Calculated properties

Task: estimate the r²SCAN+U result for a neutral vanadium vacancy (Vac_V) in Mn1 Na1 O4 V1 in Pnma (V-rich).
Answer: formation energy 8.8 eV

Task: estimate the r²SCAN+D4 result for a neutral Se vacancy (V_Se) in Bi1 Se3 Tb1 in R3m (Se-rich).
Answer: formation energy 2.2 eV

Q: What does r²SCAN+rVV10 give for a neutral Se vacancy (V_Se) in Cd2 Se3 Zn1 in Imm2 (Se-rich)?
A: The formation energy is 2.9 eV.

Q: What does r²SCAN give for a neutral O vacancy in Y2MgBe2Si2O10 in P21/c (O-rich)?
A: The formation energy is 6.1 eV.

Task: estimate the r²SCAN result for a neutral Mg vacancy in ErMgAu in P-62m (Mg-rich).
Answer: formation energy 1.6 eV

Task: estimate the r²SCAN result for a neutral Zn vacancy (V_Zn) in Ca2 O3 Zn1 in Cmc2₁ (Zn-rich).
Answer: formation energy 5.4 eV

Q: What does r²SCAN give for a neutral O vacancy in AgAlO2 in P63/mmc (O-rich)?
A: The formation energy is 5.0 eV.

Q: What does r²SCAN give for a neutral N vacancy in Ti8ON3 in C2/m (N-rich)?
A: The formation energy is 4.3 eV.

Task: estimate the r²SCAN result for a neutral O vacancy in alpha-Li2IrO3 in C2/m (O-rich).
Answer: formation energy 3.3 eV

Q: What does r²SCAN give for a neutral O vacancy (V_O) in Mg4 O11 Sn4 in P1 (O-rich)?
A: The formation energy is 3.5 eV.

Q: What does r²SCAN give for a neutral Zn vacancy (V_Zn) in defect chalcopyrite ZnIn₂Te₄ (Zn-rich)?
A: The formation energy is 2.7 eV.

Q: What does r²SCAN give for a neutral O vacancy (Vac_O) in Ba5 O14 V5 in P3̄m1 (O-rich)?
A: The formation energy is 5.3 eV.